crystal	space group	functional	largest lasting magnetic moment of any d shell in the paramagnetic regime [μB]	largest equal-time local magnetic moment of any d shell [μB]
CoPt8	I4/mmm	PBEsol+DMFT	1.758	1.985
TiFeO4	I-4m2	PBEsol+DMFT	3.686	3.861